[DFT (r2SCAN)] hexagonal LuZnSn (space group P6_3/mmc): mean atomic volume = 22.0 Å³ per atom